Calculated properties

Q: What does r²SCAN give for the (10-10) Ca3MnGa3Ge2 surface (P-62m) (12.0-Å-thick slab)?
A: The density of states within about 0.2 eV of the Fermi level is 0.377 states/eV per atom, the spin polarisation near the Fermi level is -19.11 % and the largest spin moment on one atom is 4.004 μB.

Task: estimate the r²SCAN result for Ti8V4PdAu3 (Cm).
Answer: formation energy -0.30 eV/atom

Task: estimate the r²SCAN result for In8As7Sb (I-42m).
Answer: lattice constant a 6.167 Å and lattice constant c 24.64 Å

Q: What does CAM-B3LYP give for a neutral Al antisite on the As site in InAlAsSb (P3m1) (periodic cell with 36 atoms) (remark: doubtful)?
A: The calculated widest gap near the Fermi level is 2.488 eV, the calculated gap between filled and empty levels is 2.488 eV and the net spin moment of the cell is 2 μB.